Task: estimate the RPBE result for diffusion of cobalt atoms along the Σ9 coincidence-site-lattice symmetric tilt boundary (114)[1-10] in fcc copper (remark: the same calculation in r2SCAN missed its lab check).
Answer: Co_Cu–V_Cu pair migration barrier along [1-10] 0.53 eV, Co_Cu–V_Cu pair migration barrier along [22-1] 0.61 eV, activation energy for migration of the Co interstitial or interstitialcy along [1-10] 0.45 eV and activation energy for migration of the Co interstitial or interstitialcy along [22-1] 0.56 eV